We ran r2SCAN on tetragonal Fe4Rh4Pt5 in No. 87 and found that its volume is 14.1 Å³/atom.

We ran r2SCAN on La3Os in Pnma and found that its volume is 31.4 Å³/atom.

We ran r2SCAN+U on monoclinic RbPb2NpBr8 in No. 10 and found that its volume is 39.0 Å³/atom.

We ran r2SCAN on tetragonal DyYCu2O2Se2 in No. 99 and found that its volume is 16.3 Å³/atom.

We ran r2SCAN+rVV10 on trigonal SrBiInCl6 in No. 163 and found that its volume is 32.9 Å³/atom.

We ran r2SCAN on cubic LiPmPtSn in No. 216 and found that its volume is 19.7 Å³/atom.

We ran r2SCAN+rVV10 on monoclinic Tl3YPu2S6 in No. 12 and found that its volume is 26.5 Å³/atom.

When tetragonal CrPdAu2 in No. 123 is calculated with r2SCAN, the volume is 16.3 Å³/atom.